r²SCAN+U gives Cs3CuF9Zn2 (space group C2/m) a F 2p PDOS per atom integrated over occupied states of 5.8 and a fluorine 2p band centre (filled states only, valence band top at zero) of -2.33 eV.